Simulation summary

At the LAK on r2SCAN geometries level, an O atom (bonded to 1 In and 3 Zn; 3.28 Å from the defect) at an O vacancy (charge 0; the missing O was bonded to 1 In and 3 Zn; nearest metals In at 1.6 Å, Zn at 1.8 Å, Zn at 2.2 Å, Zn at 2.6 Å and In at 3.2 Å) in amorphous-phase InGaZnO4 (remark: such values missed their lab check; a learned potential made the glass) shows an oxygen-17 quadrupolar coupling C_Q of -2.58 MHz.
At the HSE06 on r2SCAN geometries level, an O atom (bonded to 1 In and 3 Zn; 3.01 Å from the defect) at an O vacancy (charge 0; the missing O was bonded to 1 In and 3 Zn; nearest metals Zn at 1.7 Å, In at 1.9 Å, Zn at 1.9 Å, Zn at 2.2 Å and Zn at 3.0 Å) in amorphous In-Zn mixed oxide with a molar In-to-Zn ratio of 1:3 (remark: such values missed their lab check; a learned potential made the glass; it may ionize in a larger cell; the sign means little, as η is near 1) shows an oxygen-17 quadrupolar coupling C_Q of -2.24 MHz.
According to r2SCAN, an O atom (bonded to 3 Ga; 2.89 Å from the defect) at an O vacancy (charge 0; the missing O was bonded to 3 Ga; nearest metals Ga at 1.7 Å, Ga at 1.9 Å, Ga at 3.1 Å, Ga at 3.2 Å and Ga at 3.7 Å) in amorphous Ga2O3 (remark: such values missed their lab check; a learned potential made the glass; includes a lasting rearrangement of the glass) has an oxygen-17 quadrupolar coupling C_Q of 5.48 MHz and a η (EFG) of 0.66.
At the LAK on r2SCAN geometries level, an O atom (bonded to 1 Ga and 2 Zn; to 1 In, 1 Ga and 1 Zn without the defect; 2.84 Å from the defect) at interstitial H (charge +1; as a hydroxyl; nearest metals Ga at 2.3 Å, Zn at 2.7 Å, In at 2.7 Å, Ga at 2.9 Å and In at 2.9 Å) in amorphous In-Ga-Zn-O (In:Ga:Zn = 1:3:2) (remark: such values missed their lab check; a learned potential made the glass) shows an oxygen-17 quadrupolar coupling C_Q of 4.18 MHz.
At the HSE06 on r2SCAN geometries level, an O atom (bonded to 3 Ga; 3.91 Å from the defect) at interstitial H (charge +1; as a hydroxyl; nearest metals Ga at 2.2 Å, Ga at 2.3 Å, Ga at 2.6 Å, Ga at 2.8 Å and Ga at 3.4 Å) in amorphous Ga-Zn mixed oxide with a molar Ga-to-Zn ratio of 2:1 (remark: such values missed their lab check; a learned potential made the glass) shows an oxygen-17 quadrupolar coupling C_Q of 6.32 MHz.
At the r2SCAN level, an O atom (bonded to 3 Ga; 2.63 Å from the defect) at an O vacancy holding one H (charge +1; as H on metal; the missing O was bonded to 1 In and 2 Ga; nearest metals Ga at 2.0 Å, In at 2.0 Å, Ga at 2.4 Å, Ga at 3.5 Å and Zn at 3.5 Å) in amorphous In-Ga-Zn oxide (In:Ga:Zn = 2:3:1) (remark: such values missed their lab check; a learned potential made the glass) shows an oxygen-17 quadrupolar coupling C_Q of 5.54 MHz and a η (EFG) of 0.38.
According to HSE06 on r2SCAN geometries, an O atom (bonded to 2 In and 1 Ga; 2.92 Å from the defect) at interstitial H (charge -1; as a hydroxyl; nearest metals Zn at 2.3 Å, Ga at 2.5 Å, In at 2.5 Å, Zn at 2.7 Å and Ga at 2.8 Å) in amorphous In-Ga-Zn oxide (In:Ga:Zn = 4:1:1) (remark: such values missed their lab check; a learned potential made the glass; it may ionize in a larger cell; metals trap two of the electrons, and in HSE06 such forms are almost never as stable as charge +1) has an oxygen-17 quadrupolar coupling C_Q of 4.89 MHz.
According to HSE06 on r2SCAN geometries, an O atom (bonded to 5 In; 3.56 Å from the defect) at interstitial H (charge +1; as a hydroxyl; nearest metals Zn at 2.3 Å, In at 2.6 Å, In at 2.6 Å, Zn at 2.6 Å and In at 2.9 Å) in amorphous In-Zn mixed oxide with a molar In-to-Zn ratio of 2:1 (remark: such values missed their lab check; a learned potential made the glass) has an oxygen-17 quadrupolar coupling C_Q of 3.28 MHz.